Li2Ga2Se3S (#8), +2% (001) biaxial strain, out-of-plane dimension fixed; PBEsol; strain energy per atom 4.018 meV/atom; mean biaxial stress (tension positive) 1.467 GPa
Hf2V2Si3Ge (#6), constrained to the Hf2Ti2Si3Ge lattice; PBEsol; N(E) within ~0.2 eV of E_F 0.722 states/eV per atom
CuAu-ordered Ga0.5Al0.5N; LDA; ρ 4.886 g/cm3; nearest-neighbor distance averaged over all atoms 1.890 angstrom; lattice constant a 3.111 angstrom; c-axis length 4.379 angstrom; shortest Ga–X distance (X any atom) 1.929 angstrom
ordered CaSe0.5Te0.5 (#160); LDA; volume 37.2 A^3/atom
iridium cobalt palladium silicide IrCoPdSi6 (#156), P = 4.5 GPa; LDA; calculated band gap 0.00 eV
body-centered tetragonal zinc oxide, P = 6 GPa; LDA; calculated direct gap E_g,dir 1.175 eV; vs measured: ZnO (P63mc) at ambient pressure: band gap 3.2 eV (bulk)
cadmium zinc telluride Cd2ZnTe3 (#119); vdW-DF2; Hill-averaged shear modulus G_H 8.88 GPa; Hill Young's modulus E_H 24.24 GPa; second-order elastic constant C11 51.38 GPa; second-order elastic constant C12 15.64 GPa; second-order elastic constant C13 24.62 GPa
platinum palladium silicide PtPdSi2 (#11), +2.4% uniaxial strain parallel to [001]; PET-OMat-S (machine-learned potential); volume 15.3 A^3/atom